## Mg₃NTe₂ (I4/mmm, tetragonal)
r²SCAN+rVV10 results
formation energy: -0.63 eV atom⁻¹

## Al₃O₄ (C2/c, monoclinic)
r²SCAN results
formation energy: -3.09 eV atom⁻¹

## NiBTe₃ (C2/m, monoclinic)
r²SCAN+rVV10 results
formation energy: -0.07 eV atom⁻¹

## Fe₃Co₂Ir (P3̄m1, trigonal)
r²SCAN+rVV10 results
formation energy: -0.19 eV atom⁻¹

## Cu₂RuO₅ (P1, triclinic)
r²SCAN results
formation energy: -0.80 eV atom⁻¹

## RaBaCuInS₄ (P2₁/c, monoclinic), no spin
r²SCAN results
formation energy: -1.49 eV atom⁻¹

## Ag₂IrGa (P4/nmm, tetragonal)
r²SCAN results
formation energy: -0.08 eV atom⁻¹

## La2Co2S5 (Pnma)
HSE06+D3 results
formation energy: -1.77 eV atom⁻¹

## Rb₂CrTe₂ (Cmce, orthorhombic)
r²SCAN+rVV10 results
formation energy: -0.73 eV atom⁻¹

## MgCdSi (P3, trigonal)
r²SCAN results
formation energy: 0.01 eV atom⁻¹

## In₂IrO₅ (P2₁/c, monoclinic)
r²SCAN results
formation energy: -1.38 eV atom⁻¹

## BaNbN2 (P4/nmm)
r²SCAN results
formation energy: -1.12 eV atom⁻¹

## Ga(C₂N₃)(CN₂) (Pnma, orthorhombic)
r²SCAN+rVV10 results
formation energy: 0.16 eV atom⁻¹

## Ni₃ScF₁₅ (P1̄, triclinic), no spin
r²SCAN results
formation energy: -2.06 eV atom⁻¹

## Al10Si15O44 (P1)
HSE06 results
formation energy: -2.90 eV atom⁻¹

## BiGa₃O₆ (C2/c, monoclinic)
r²SCAN+rVV10 results
formation energy: -1.92 eV atom⁻¹

## BaY₂TiO₆ (P6₃/mcm, hexagonal)
r²SCAN results
formation energy: -3.49 eV atom⁻¹

## FeCoPd2As2 (P-4m2)
r²SCAN results
formation energy: -0.20 eV atom⁻¹

## CrHfO₅ (P4/n, tetragonal)
r²SCAN+rVV10 results
formation energy: -2.56 eV atom⁻¹

## Zn₃NiS₅ (Pmn2₁, orthorhombic)
r²SCAN+rVV10 results
formation energy: -0.76 eV atom⁻¹

## CuRuS₃ (R3̄c, rhombohedral)
r²SCAN+rVV10 results
formation energy: -0.28 eV atom⁻¹

## CrNbRuSe₆ (Cm, monoclinic)
r²SCAN+rVV10 results
formation energy: -0.68 eV atom⁻¹

## Fe₁₆Ti₇O₃₂ (P4̄, tetragonal)
r²SCAN+U results
formation energy: -2.16 eV atom⁻¹

## MoAgAsS (P-3m1)
r²SCAN+rVV10 results
formation energy: -0.39 eV atom⁻¹